First-principles data

We ran r²SCAN on Ti at the Σ17 (530)[001] symmetric tilt boundary in bcc Mo (one solute atom per 0.87 nm²) (remark: this method missed its lab check) and found that its energy change on moving the solute from a substitutional site in bulk Mo to the most stable segregation site is 0.08 eV. We ran r²SCAN on Ta at the coincidence interface of Mo(110) with Ta-terminated WC-type TaN(0001) (one solute atom per 1.05 nm², matched at 15:14 surface cells, rotated by 0.4°, TaN strained by 1.4% and -0.7%) (remark: not checked against measurements; an idealized interface, with no sites tried inside the TaN) and found that its energy change on moving the solute from a substitutional site in bulk Mo to the most stable segregation site is 0.04 eV.